* HfTiNbSn [P4mm]: PBEsol+DMFT maximum PM-phase persistent d-shell moment 0.108 μB, largest instantaneous d-shell magnetic moment 1.729 μB, effective mass enhancement 1.105
* trigonal VWC [No. 157]: PBEsol+DMFT maximum PM-phase persistent d-shell moment 0.139 μB, largest instantaneous d-shell magnetic moment 1.775 μB, effective mass enhancement 1.144
* TiRh2Al [Fm-3m]: PBEsol+DMFT maximum PM-phase persistent d-shell moment 0.101 μB, largest instantaneous d-shell magnetic moment 1.521 μB, effective mass enhancement 1.152
* β-Nb2N [No. 162]: PBEsol+DMFT maximum PM-phase persistent d-shell moment 0.052 μB, largest instantaneous d-shell magnetic moment 1.676 μB, effective mass enhancement 1.098